First-principles data

| Crystal | Space group | Case | Functional | Remark | Result |
|---|---|---|---|---|---|
| RuIr2Co | I4/mmm | - | DFT-PBEsol | - | density of states within about 0.2 eV of the Fermi level 1.254 states/eV per atom; mean Fermi velocity 4.181 10⁵ m/s; shear modulus (Hill average) 212.6 GPa; Young's modulus (Hill average) 525.8 GPa; elastic constant C11 543.5 GPa; elastic constant C12 253.3 GPa |
| triclinic Sc2AsPS8 | P1 | - | DFT (LDA) | doubtful: it includes the strain energy of another functional's geometry | energy of mixing from ScPS4 and ScAsS4 in the P-1 structure 2.332 meV/atom |
| hexagonal La2RbCsO4 | P-6m2 | point defect V_Cs^{0}, 32-atom supercell, elemental reference states | DFT-r2SCAN | - | formation energy 3.15 eV |
| hexagonal AuEuAs | P63/mmc | - | SevenNet-l3i5 (machine-learned potential) | - | volume 24.2 Å³ per atom |
| ZrCo4Ge6 | I-42m | (001) surface, 4.3 Å film | r2SCAN+rVV10 | - | density of states within about 0.2 eV of the Fermi level 0.608 states/eV per atom |
| KRbSnI6 | Pc | - | DFT-PBEsol | - | energy of mixing from K2SnI6 and Rb2SnI6 in the P21/c structure 1.688 meV/atom |
| orthorhombic WNb2TaSe8 | Pmm2 | - | GFN1-xTB (tight binding) | doubtful: it relaxed to a cell whose proportions differ from the given one's by over 8% | density of states within about 0.4 eV of the Fermi level 0.704 states/eV per atom |
| tetragonal SnPd6Cr | P4/mmm | point defect Pd_Cr^{0}, 32-atom supercell, elemental reference states | DFT (LDA) | doubtful: it includes the strain energy of another functional's geometry | formation energy -0.19 eV |
| orthorhombic Sc3Si | Pnma | (110) face, film thickness 8.2 Å | DFT-HSE06 | - | density of states within about 0.2 eV of the Fermi level 0.661 states/eV per atom |
| monoclinic In6NiRh5 | P2/m | point defect Ni_In^{0} (next to 6 In, 2 Ni and 6 Rh), 24-atom supercell, elemental reference states | DFT-PBEsol | - | formation energy 1.17 eV |
| orthorhombic BiAu | Fddd | (010) face, film thickness 9.1 Å | DFT-HSE06 | doubtful | density of states within about 0.2 eV of the Fermi level 0.410 states/eV per atom |
| AgCu2PS4 | Pmn21 | Ni substituting for Ag, 1 in 4 | r2SCAN+rVV10 | doubtful: it includes the strain energy of another functional's geometry | substitution energy 0.18 eV |
| orthorhombic Al5Co4Ir | Cmmm | point defect V_Al^{0} (next to 4 Co and 4 Ir), 40-atom supercell, elemental reference states | DFT-PBEsol | - | formation energy 2.71 eV |
| monoclinic TiSrP2O8 | C2/c | point defect Ge_P, 1 out of 8 | DFT-HSE06 | - | lattice constant a 16.62 Å; lattice constant b 5.233 Å; lattice constant c 8.294 Å; mean distance from the doped site to its 4 nearest neighbours 1.740 Å; change in volume per atom 1.216 % |
| tetragonal Au4La3Sr | P4/mmm | point defect Sr_La^{0} (site 2 of 3), supercell size: 32 atoms | r2SCAN+SOC | - | density of states within about 0.4 eV of the Fermi level 0.706 states/eV per atom |
| cubic PdFr2H6 | Fm-3m | point defect H_i^{0}, supercell size: 36 atoms | r2SCAN+D3(BJ) | - | net spin moment of the cell 1 μB |